DFT results

Rh4BiP3S4 (R3), P1-ordered, unlike-pair fraction 50%
functional: r²SCAN
energy difference ΔE with respect to the R3 ordered configuration: 0.004 meV per atom

ScIn3S6 (R-3)
functional: vdW-DF-cx
remark: doubtful: it includes the strain energy of another functional's geometry
energy difference ΔE with respect to the R3 ordered configuration: -10.18 meV per atom